Simulation summary

Within r2SCAN (Freysoldt), threefold vacancy in HfO2 at Δμ(O) = −2.6 eV (remark: Fermi level 2 eV below the conduction edge) is found to have a defect formation energy of 3.27 eV.